When the (510) facet of Pr3CoC4 [C2/m] (NM calculation) is calculated with r2SCAN meta-GGA, the specific surface energy is 1.08 J/m².
We ran r2SCANh on HgCd7Ga8P8S8 [P1] and found that its E_form is -0.63 eV/atom.
We ran r2SCAN meta-GGA on the (211) facet of Li4Ag4In [I4/mmm] and found that its specific surface energy is 0.82 J/m².
We ran r2SCAN+rVV10 on the (010) facet of CuAlTeS [Cc] and found that its ionization energy is 5.40 eV.
When CoSn3Ge8Te12 [P1] is calculated with r2SCAN+rVV10, the V/N is 28.0 Å³/atom.
We ran r2SCAN meta-GGA on TiRh18Zn10B8 [P4/mbm] and found that its G-modulus is 86 GPa and its elastic modulus (E) is 227 GPa.
When rock-salt SrPo is calculated with r2SCAN+rVV10, the ρ is 6.23 g/cm3, the energy relative to competing phases is -368 meV/atom and the energy of cohesion is 3.96 eV/atom. Measurements on SrPo (Fm-3m) find a density of 6.3 g/cm³ (halite type).
We ran r2SCAN meta-GGA on ScMgGa2 [Amm2] and found that its net magnetic moment μ is 0.00 Bohr magnetons per atom.